Computed values

* Ru(acac)2(CO)2 adsorbed on Ru(10-15) precovered with 5.9 Al per nm², 1.69 nm² cell, acac: acetylacetonate: rev-vdW-DF2 q_ads (Bader) -3.96 e, ΔΦ_ads -0.86 eV, upper end of the adsorbate's harmonic vibrational spectrum 3102 cm^-1
* IrAl [Pm-3m], Ni migration by the vacancy mechanism, on Al's site, paired with a vacancy of Al: PBEsol on r2SCAN geometries (remark: not checked against measurements; may not be converged with the cell's size) solute–vacancy binding energy (positive = attractive) -0.27 eV
* wurtzite GaN [P63mc], Be on Ga's site next to Zn on Ga's site, charge -1, spin 1/2, about C1 symmetry: PBEsol on HSE06 geometries spin population summed over all Be atoms 0.00 electrons, spin population summed over all Ga atoms 0.01 electrons, spin population summed over all N atoms 0.95 electrons, spin population summed over all Zn atoms 0.04 electrons
* wurtzite AlN with Ca on 8.33% of the cation sites and Zr on 8.33% of the cation sites, (0001) film at -1% biaxial strain, one quasi-random Al40Ca4Zr4N48 cell, lowest unconstrained path found for polarization reversal in 48 formula units: r2SCAN+rVV10 volume per cation at the transition state 22.44 Å^3, saddle-point c/a ratio 1.620, calculated bandgap (at the transition state) 2.82 eV
* amorphous HfO2 with 6.7 F per nm², surface F atom (bonded to Hf, and to Mo of the adsorbate; 2.0 Å below the adsorbate-free surface's top heavy atom) beside intact adsorbed MoO2Cl2, coverage 0.84 per nm²: r2SCAN ΔSCF on r2SCAN+rVV10 geometries (remark: its lab check passed, but had no case like this; one small patch, and a learned potential made the glass; the surface is metastable, as it has a lower form; at best metastable, as a reacted form is lower) binding energy E_b of the fluorine 1s level with respect to the vacuum level of the surface without adsorbates (calibrated to one measured line) 691.17 eV
* the reaction Ni(acac)2(g) + SiH3CH3(g) → NiSi(s) + 2 Hacac(g) + 1/5 CH2CCHCCH(g) + 8/5 H2(g), Hacac: acetylacetone (enol), acac: acetylacetonate: CCSD(T) with measured sublimation enthalpies and rev-vdW-DF2's formation energy of the solid ΔH_r at 298 K 0.08 eV
* bare Mo(110), surface Mo atom (bonded to H and 10 Mo; level with the adsorbate-free surface's top heavy atom; one of 4 alike) beside reacted SiH3(NMe2) (split into C2H6NSi (on Mo) and 3 × H (on Mo)), coverage 0.89 per nm²: PBEsol ΔSCF on r2SCAN+rVV10 geometries (remark: its lab check passed, but had no case like this; other products may be lower) E_B(Mo 3d5/2) (E_F = 0, calibrated to one experimental line) 227.70 eV, molybdenum 3d5/2 core-electron binding energy shift (ΔCEBE) from the same level in the substrate -0.19 eV
* a-HfO2/ML-WSe2, Hf atom (bonded to 6 O at 1.94 to 2.55 Å; 1.9 Å from the defect's centre; 2.4 Å into the amorphous HfO2 from the interface) at an O vacancy (charge 0; 4.2 Å into the amorphous HfO2 from the interface) in a stack: PBEsol ΔSCF on HSE06+D3(BJ) geometries (remark: atoms' shifts narrowly missed their lab check; one small model of the interface; the frozen core made Hf's shifts 21% too large in test molecules) Hf 4f core-level shift (CLS) referenced to the same atom in the defect-free cell -0.42 eV, Hf 4f initial-state shift referenced to the same atom without the defect -0.04 eV, Hf 4f ΔBE, final-state part (with defect minus without, same atom) -0.38 eV
* a-Al2O3 with an areal fluorine density of 7.2×10¹⁴ cm⁻², ligand transfer F* + SiCl2(CH3)2 → Cl* + SiFCl(CH3)2, which hands Cl to a top Al atom (originally bonded to 2 O and 2 F), 1.11 nm² cell: HSE06-D3(BJ)//r2SCAN+rVV10 (remark: not checked against measurements; one patch of a glass that a learned potential made; the surface is metastable, as it has a lower form) energy of the deepest well located, relative to the separated reactants -1.33 eV, reaction energy from the most strongly bound state found to the separated products 1.09 eV
* amorphous InZnO_x (In/Zn = 5/1), In atom (bonded to 6 O; 3.86 Å from the defect) at an O vacancy holding one H (charge -1; as H on metal; the missing O was bonded to 3 In; nearest metals In at 1.8 Å, In at 2.1 Å, In at 2.4 Å, In at 3.4 Å and In at 3.6 Å): r²SCAN (remark: such values missed their lab check, which had only other elements; a learned potential made the glass; it may ionize in a larger cell; metals trap two of the electrons, and in HSE06 such forms are almost never as stable as charge +1) ¹¹⁵In NMR quadrupolar coupling parameter C_Q 237 MHz, electric field gradient asymmetry parameter 0.80
* OH-terminated α-cristobalite SiO2(101) with 4.9 single Si-OH groups per nm², band of the antisymmetric N-C stretch of CH3 bonded to N (3 modes per cell) at the reacting site after the step Ge-O-H* + Hf(NMe2)4 → Ge-O-Hf(NMe2)3* + HNMe2 (earlier: GeCl4 binds at O-H and loses Cl as HCl, then H2O replaces the grafted group's Cl with OH, releasing HCl (three times)), 1.6 nm² cell: r2SCAN+rVV10 (remark: the product may have lower forms) average bond length for the stretching mode 1.453 Å, axial component of the bond's Cartesian interatomic force constant 20.0 eV/Å²
* bare β-Si3N4 (10-10) surface, surface N atom (bonded to 4 Si; 1.9 Å below the adsorbate-free surface's top heavy atom) beside intact adsorbed acetic acid, coverage 0.76 per nm²: r2SCAN ΔSCF on r2SCAN+rVV10 geometries (remark: its lab check passed, but had no case like this; at best metastable, as a reacted form is lower; a bond of the surface opens) binding energy E_b of the nitrogen 1s level with respect to the vacuum level of the surface without adsorbates (calibrated to one measured line) 404.30 eV, nitrogen 1s core-electron binding energy shift (ΔCEBE) from the same level in the substrate 0.79 eV, N 1s CLS in the initial-state approximation, relative to the substrate peak 1.24 eV, N 1s core-level shift from the substrate line (final-state part only) -0.45 eV
* attack of HF(aq) that breaks the Si–N bond of SiF3-N(SiH3)2 (a cluster representing silicon nitride), 6 further explicit waters, etchant at 1 mol/L, associative path: ωB97M-V/SMD//B3LYP-D4 (remark: this method missed its lab check; no saddle was found, so a constrained structure stands in for it) activation free energy ΔG‡ from the isolated reactants to TS1 at 25 °C (H transfer with formation of the Si-F bond) 28.7 kJ/mol
* the reaction SiH2Cl2* → SiHCl2* + H* on Si-terminated tetragonal WSi2(112) precovered with 14.5 F per nm², 1.24 nm² cell: rev-vdW-DF2 (remark: the layer has a lower arrangement that the search missed; the surface itself rearranges; counts from the reactant's rearranged layer; may include a further rebuilding of the surface) Si-H bond length in the transition state (breaking bond) 2.03 Å, magnitude of the imaginary frequency at the transition state in the rigid-slab approximation 783 cm^-1, net atomic Bader charges summed over the adsorbate in the transition state -0.25 e, zero-point vibrational energy correction to the forward reaction barrier -0.07 eV
* bare RuAl(110) surface, ordered monolayer of the phosphonic acid C18H39O3P (R-PO(OH)2 → RPO3H* + ½ H2, R = octadecyl): BEEF-vdW on rev-vdW-DF2 geometries (remark: this kind of calculation missed its lab check; r2SCAN+rVV10's magnetism here may be an artefact) most favorable packing density by energy per molecule (3.19 or 3.99) 3.19 molecules/nm²
* the reaction CCHC* → CHC* + C* on Rh(111) precovered with 4.0 C per nm², 1.01 nm² cell: harmonic transition-state theory on optB88-vdW//rev-vdW-DF2 (remark: the same calculation in rev-vdW-DF2 missed its lab check on clean surfaces' barriers; the layer rearranges into a higher form than its reference, and a lower one may exist) log10 of the rate constant of the forward reaction in s⁻¹ at 200 °C -1.0, log10 of the rate constant of the forward reaction in s⁻¹ at 300 °C 1.6, log10 of the rate constant of the forward reaction in s⁻¹ at 400 °C 3.4, log10 of the site-normalized backward rate constant in s⁻¹ at unit coverages, 300 °C 5.6
* reactant complex of the gas-phase oxidative addition Ir(Me-amd)(CO) + SiH2Cl2 → Ir(Me-amd)(SiH2Cl)Cl(CO), singlet; Me-amd: N,N'-dimethylacetamidinate: PW6B95-D3(BJ)//ωB97X-D3(BJ) (remark: not checked against measurements) enthalpy relative to the separated reactants at 298 K -23.0 kJ/mol
* amorphous GaZnO_x (Ga/Zn = 1/1), Ga atom (neighbours O at 1.79, 1.84, 1.85 and 1.90 Å; nearest metal Ga at 3.08 Å; 2.46 Å from the defect) at interstitial H (charge +1; as a hydroxyl; nearest metals Ga at 2.4 Å, Ga at 2.5 Å, Zn at 2.8 Å, Zn at 2.8 Å and Ga at 3.0 Å): HSE06 ΔSCF on r2SCAN geometries (remark: not checked against measurements; a learned potential made the glass; without the cell's charged background, about 0.2 eV higher per unit of positive charge) core-electron binding energy shift ΔCEBE of Ga 2p from the Ga mean in the defect-free film 0.28 eV
* Si vacancy near the interface of HfO2/SiO2 on Si (110), 0.8 Å into the Si from interface 1, the upper (110) face of Si against SiO2, at a site bonded to 1 O + 3 Si: HISS (remark: one site in one model; a metastable level in HSE06; includes a wider rearrangement of the stack; the same calculation in HSE06 missed its lab check) Fermi energy relative to the Si VBM at which charge states +1 and 0 are equally stable 0.07 eV
* adsorbate-free rutile-type SnO2(110), ordered monolayer of the sulfonic acid C8H18O3S (R-SO3H → RSO3* + H*, R = octyl, H* on a surface anion), 3.11 molecules per nm², 2 per cell: optB88-vdW on rev-vdW-DF2 geometries (remark: not checked against measurements; sensitive to the slab's thickness) reaction energy per molecule relative to the uncoated surface and gas-phase molecules (negative = favorable) -3.56 eV
* BeTe [F-43m], (110) surface plane, 20.0 Å slab, relaxed in the 1×1 cell, cut between atomic planes 2.00 Å apart, with Be and Te outermost on both sides: r²SCAN (remark: may be a surface state) energy to raise an electron from the highest filled state to the vacuum level 5.47 eV
* ordered Mg0.5Zn0.5Se [P-4m2], Au(i) center, an ordered alloy: DD-RSH-CAM (remark: a lower state may be missing; spin-orbit coupling matters here, and is left out; less sure for a partly filled d or f shell; a charge may not be stable; this method missed its lab check) (+/0) CTL above the VBM 2.98 eV, (+/0) CTL below the CBM 0.77 eV, (0/-) CTL above the VBM 3.05 eV, (0/-) CTL below the CBM 0.71 eV
* Si-O bond-breaking step in wet etching of SiO2 (modeled by the Si(OH)2F-OSi(OH)3 cluster) by liquid water, no further explicit waters, etchant at 1 mol/L, associative path: PBE0-D3(BJ)/SMD//B3LYP-D4 (remark: this method missed its lab check) free energy of activation ΔG_act (25 °C, max. rise from reactants or any prior minimum) 125.9 kJ/mol, base-10 logarithm of the per-bond Eyring rate (s⁻¹) in neat water at 25 °C -9.3
* diamond-cubic Ge [Fd-3m], Pt on Ge's site, at the measured lattice, charge +1, spin 1/2, about C3v symmetry, nucleus: Ge with 4 Ge at 2.45 to 2.46 Å, 6.21 Å from the atom with the most spin, mean of 3 alike: HSE06 (remark: sensitive to the k-mesh) net spin within the atom's Voronoi cell 0.018 electrons, spin-up minus spin-down s occupation in the atom's PAW sphere 0.003 electrons, p-orbital spin population in the atom's PAW sphere 0.008 electrons